Simulation summary

M-type LuTaO4 in C2/c, Re substituting for Lu, 1 in 4
functional: optB86b-vdW
calculated widest band gap in the vicinity of the Fermi level: 2.336 eV
calculated energy of the lowest unoccupied state relative to the highest occupied state: 0.192 eV